First-principles data

Task: estimate the r2SCAN+SOC result for a neutral vacant Ca site in CaIr$_2$Si (space group I4$_1$/amd, #141) (32-atom supercell).
Answer: average DOS within approximately ±0.4 eV of the Fermi level 0.438 states/eV per atom

Task: estimate the PET-OMAD-S (machine-learned potential) result for the (100) facet of MgTl$_2$SiTe$_4$ (space group I$\bar{4}$2m, #121) (12.5 Å thin film).
Answer: surface energy per unit area 0.17 J/m2

Q: What does PBEsol give for a Ce dopant on a Ba site in cubic perovskite BaMoO$_3$ (doped with 12.5% cerium)?
A: The length of lattice vector a is 4.006 Å, the mean dopant-site bond length (CN = 12) is 2.758 Å and the ΔV$_{atom}$/V$_{atom}$ is -0.750 %.

Q: What does PBEsol give for Sc$_5$As$_4$Se (space group C2/m, #12)?
A: The average DOS within approximately ±0.4 eV of the Fermi level is 0.228 states/eV per atom.

Q: What does HSEsol give for the (10$\bar{1}$1) facet of Ti$_2$Ta (space group P6/mmm, #191) (6.8 Å thin film)?
A: The calculated E$_g$ is 0.00 eV.

Q: What does evGW@r2SCAN give for a neutral Cr interstitial in RbScCr2O8 (space group C2/m) (36-atom cell) (remark: doubtful)?
A: The calculated largest gap near E$_F$ is 2.688 eV.

Q: What does PBEsol+DMFT give for BaCu$_3$O$_4$ (space group Cmmm, #65)?
A: The max. long-lived d moment (PM state) is 0.460 Bohr magnetons and the maximum instantaneous local moment of a d shell is 0.909 Bohr magnetons.

Task: estimate the r²SCAN result for a neutral vacant Te site (next to 4 Hg) in ordered Hg$_{0.75}$Zn$_{0.25}$Te (space group Amm2, #38) (32-atom supercell).
Answer: mean outward displacement of first-shell atoms from the defect site -0.206 Å and displacement d$_{max}$ of the most displaced host atom 0.953 Å

Q: What does HISS+SOC give for CaZnTeO$_5$ (space group C2/c, #15)?
A: The calculated E$_g$ (direct) is 4.874 eV.

Q: What does r²SCAN give for ordered SrMg$_{0.5}$Zn$_{0.5}$Bi$_2$ (space group I$\bar{4}$m2, #119)?
A: The formation enthalpy is -0.64 eV atom⁻¹.

Task: estimate the r²SCAN result for the (100) facet of MnCoSn$_4$ (space group I422, #97) (9.6 Å thin film).
Answer: calculated E$_g$ 0.00 eV

Task: estimate the r²SCAN result for the (110) facet of Y$_5$CuIn$_4$ (space group P4/mmm, #123) (7.4 Å thin film).
Answer: average nearest-neighbor distance 3.159 Å, slab thickness between the outermost nuclei 5.100 Å and separation of the closest pair of atoms 2.791 Å

Q: What does HSE06 give for a 2D form of Hf$_3$S$_3$Se$_2$Te?
A: The length of lattice vector a is 3.730 Å, the b-axis lattice constant is 19.34 Å and the vertical distance between the top and bottom atoms is 3.432 Å.

Task: estimate the r2SCAN+D3(BJ)-ATM+SOC result for the (100) facet of CaPtAl (space group Pnma, #62) (3.5 Å thin film) (remark: doubtful).
Answer: average DOS within approximately ±0.2 eV of the Fermi level 0.561 states/eV per atom

Q: What does r²SCAN give for CrPd2Au (space group P4/mmm)?
A: The cell volume per atom is 15.4 Å3/atom.

Q: What does r²SCAN give for the (001) facet of TiTaB$_3$ (space group Cmcm, #63) (7.7 Å thin film)?
A: The average nearest-neighbor distance is 1.984 Å, the slab thickness between the outermost nuclei is 6.161 Å and the separation of the closest pair of atoms is 1.717 Å.

Q: What does MACE-MPA-0 (machine-learned potential) give for a neutral Mn-on-In antisite in MnCu4In (space group P63mc) (36-atom cell, from the pure elements)?
A: The E$_{form}$ is 0.77 eV.

Q: What does rev-vdW-DF2 give for the (010) facet of Y$_2$PtSi (space group Amm2, #38) (7.9 Å thin film)?
A: The E$_{vac}$ − E$_F$ is 3.52 eV.

Task: estimate the HSE06 result for Cs$_2$LiAgCl$_4$ (space group P4mm, #99).
Answer: median optical transition energy 11.37 eV

Task: estimate the PBEsol result for Mg$_4$Ni$_2$PdCu (space group C2/m, #12).
Answer: cell volume per atom 14.5 Å3/atom

Task: estimate the mBEEF result for a film, in (100) orientation, of Ca$_2$Pd$_2$Cu (~7 Å thick, indexed on the ordered crystal's axes).
Answer: average DOS within approximately ±0.2 eV of the Fermi level 0.382 states/eV per atom

Task: estimate the PET-OMAD-S (machine-learned potential) result for Rb$_3$LaCl$_6$ (space group C2/m, #12).
Answer: formation enthalpy -2.02 eV atom⁻¹

Q: What does r2SCAN+SOC give for the (001) facet of MoPd$_{12}$ (space group Im$\bar{3}$, #204) (11.0 Å thin film)?
A: The E$_{vac}$ − E$_F$ is 4.91 eV.

Q: What does HSEsol give for HfNb$_3$In$_2$ (space group P1, #1) (remark: doubtful: the cell and its end members may not have kept one structure)?
A: The mixing energy relative to Nb$_2$In and Hf$_2$In in the Cmcm structure is 30.10 meV atom⁻¹.